LC-ωPBE-D3(BJ)/SMD//B3LYP-D4 predicts that Si-N bond scission by aqueous HF in SiF₃-NHSi(NH₂)₃ (a model cluster for Si3N4) (extra explicit waters: 3, etchant: 1 M, mechanism: associative, path: alternative to the lowest found) (remark: this method missed its lab check; ωB97M-V's Si-N barriers are far below those from measured etch rates) has a free energy of activation ΔG_act (25 °C, max. rise from reactants or any prior minimum) of 56.9 kJ/mol.

ωB97M-V/C-PCM//B3LYP-D4 predicts that the aqueous oxidation of the Ge-H bond of GeH₂(SiH₃)-H (a SiGe cluster model) by H₂O₂ with HCl (extra explicit H2O: 3, etchant: 1 M and preassociated, oxidation: single-step) (remark: this method missed its lab check; B3LYP-D4 and ωB97M-V disagree, so the saddle may be misplaced; probably too high, as this functional overestimates saddles with a long O-O bond; ωB97M-V's barriers for Ge and SiGe are far above those from measured etch rates) has a free energy of activation ΔG_act (25 °C, max. rise from reactants or any prior minimum) of 132.7 kJ/mol and a decadic logarithm of the Eyring–Polanyi rate per bond in s⁻¹ at 25 °C with the pre-formed etchant complex at 1 mol dm⁻³ of -10.4.

ωB97M-V/SMD//B3LYP-D4 gives the aqueous cleavage of the Ge-O bond of Ge(OH)3-OSiH3 (a cluster model of SiGe's oxide) by oxalic acid (with 3 extra explicit water molecules and 1 M etchant, via an associative route) (remark: this method missed its lab check) a free energy of activation ΔG_act (25 °C, max. rise from reactants or any prior minimum) of 50.3 kJ/mol, a log10 of the per-bond transition state theory rate in s⁻¹ at 25 °C in 1 M etchant of 4.0 and a per-bond log_10(k_TST/L mol⁻¹ s⁻¹) at 25 °C in the dilute limit of 4.0.

r²SCAN-D4/SMD//B3LYP-D4 predicts that the aqueous cleavage of the Si-N bond of Si(NHSiH3)(NH2)2-NHSiH3 (a cluster model of silicon nitride) by two HF (3 further explicit waters, etchant at 1 mol/L, its parts already together, associative path) (remark: this method missed its lab check; probably overstates the barrier, as another protonated group would leave first; ωB97M-V's Si-N barriers are far below those from measured etch rates) has a free energy of activation ΔG_act (25 °C, max. rise from reactants or any prior minimum) of 45.8 kJ/mol and a decadic logarithm of the Eyring–Polanyi rate per bond in s⁻¹ at 25 °C with the pre-formed etchant complex at 1 mol dm⁻³ of 4.8.

DLPNO-CCSD(T)/CBS//B3LYP-D4 plus ωB97M-V/SMD solvation predicts that hydrolytic cleavage of the silicon–oxygen bond of the SiO₂ model compound Si(OH)F₂-OSiH₃ by H₃O⁺ in aqueous acid (with 2 extra explicit water molecules and 1 M etchant, via an associative route) (remark: this method missed its lab check; probably too high, as the hydronium must stay beside the bond) has a free energy of activation ΔG_act (25 °C, max. rise from reactants or any prior minimum) of 84.0 kJ/mol and a log10 of the per-bond transition state theory rate in s⁻¹ at 25 °C in 1 M etchant of -1.9.

LC-ωPBE-D3(BJ)/SMD//B3LYP-D4 predicts that In-O cleavage by H₃PO₄(aq) in a model of In silicate (cluster: [In(OH)₃-OSi(OH)₃]⁻) (3 additional explicit waters, etchant concentration 1 mol/L, via initial coordination of the entering group to the metal) (remark: this method missed its lab check; a structure keeps a stray imaginary mode; the metal has fewer neighbors than in many solids, so may react far more easily than its film; the metal may hold too few waters; ωB97M-V's barriers on metals are below measured ones; forms with a further bridge, which can be much lower, were left out) has a free energy of activation ΔG_act (25 °C, max. rise from reactants or any prior minimum) of 39.1 kJ/mol and a log10 of the per-bond transition state theory rate in s⁻¹ at 25 °C in 1 M etchant of 6.0.

ωB97M-V/SMD//B3LYP-D4 predicts that the aqueous cleavage of the Si-N bond of Si(NH2)3-NH2 (a cluster model of silicon nitride) by OH⁻ (no further explicit waters, etchant at 1 mol/L, associative path) (remark: this method missed its lab check; with so few waters the barrier may be far off; ωB97M-V's Si-N barriers are far below those from measured etch rates) has a free energy of activation ΔG_act (25 °C, max. rise from reactants or any prior minimum) of 78.5 kJ/mol, a log10 of the per-bond transition state theory rate in s⁻¹ at 25 °C in 1 M etchant of -1.0 and a per-bond log_10(k_TST/L mol⁻¹ s⁻¹) at 25 °C in the dilute limit of -1.0.

LC-ωPBE-D3(BJ)/SMD//B3LYP-D4 gives the aqueous cleavage of the Zn-O bond of Zn(OH)(H2O)2-OZn(OH)(H2O)2 (a cluster model of an oxide of In, Ga, Zn or Sn, such as IGZO or ITO) by HF with H3O⁺ (3 extra explicit H2O, [preassociated etchant] = 1 M, via initial coordination of the entering group to the metal) (remark: this method missed its lab check; the metal has fewer neighbors than in many solids, so may react far more easily than its film; the metal may hold too few waters; ωB97M-V's barriers on metals are below measured ones; forms with a further bridge, which can be much lower, were left out) a free energy of activation ΔG_act (25 °C, max. rise from reactants or any prior minimum) of 36.9 kJ/mol and a decadic logarithm of the Eyring–Polanyi rate per bond in s⁻¹ at 25 °C with the pre-formed etchant complex at 1 mol dm⁻³ of 6.3.

PBE0-D3(BJ)/SMD//B3LYP-D4 predicts that the F⁻-mediated scission of Si-N in Si(NH₂)₂-NH of ring Si(NH₂)₂NH(SiH₂NH)₃ (cluster model for silicon nitride) in water (with 3 extra explicit water molecules and 1 M etchant, via an associative route) (remark: this method missed its lab check; ωB97M-V's Si-N barriers are far below those from measured etch rates) has a free energy of activation ΔG_act (25 °C, max. rise from reactants or any prior minimum) of 85.4 kJ/mol and a log10 of the per-bond transition state theory rate in s⁻¹ at 25 °C in 1 M etchant of -2.2.

ωB97M-V/C-PCM//B3LYP-D4 predicts that the aqueous cleavage of the Si-O bond of Si(CH=CH2)(CH3)2-OSiH3 (a cluster model of a silylated oxide or low-k film) by water (helped by H3PO4) (explicit solvation by 3 further H2O, 1 mol dm⁻³ etchant, direct mechanism involving no adduct, as an alternative to the lowest route found) (remark: this method missed its lab check) has a free energy of activation ΔG_act (25 °C, max. rise from reactants or any prior minimum) of 116.2 kJ/mol.

LC-ωPBE-D3(BJ)/SMD//B3LYP-D4 predicts that the reaction of the HF₂⁻ anion with Si(OH)₃–OSi(OSiH₃)₃ (model compound for SiO₂) that cleaves the Si–O linkage in water (extra explicit waters: 3, etchant: 1 M, mechanism: associative, path: alternative to the lowest found) (remark: this method missed its lab check) has a free energy of activation ΔG_act (25 °C, max. rise from reactants or any prior minimum) of 58.3 kJ/mol.

PBE0-D3(BJ)/SMD//B3LYP-D4 gives the reaction Si(SiH₃)F₂-SiH₃ + HF₂⁻ (Si-Si cleavage, aqueous, Si cluster model) (1 extra explicit water, etchant concentration 1 mol dm⁻³, secondary associative pathway (the lowest path found is another)) (remark: this method missed its lab check; rough, as a constrained structure stands in for a saddle; with so few waters the barrier may be far off) a free energy of activation ΔG_act (25 °C, max. rise from reactants or any prior minimum) of 62.0 kJ/mol.